When Al4PAsBiSb in Pm, no. 6 is calculated with r2SCAN, the volume is 25.9 Å³ per atom. We ran HSE06+D3 on ZrHf4S10 in C2/m, no. 12 and found that its volume is 22.8 Å³ per atom.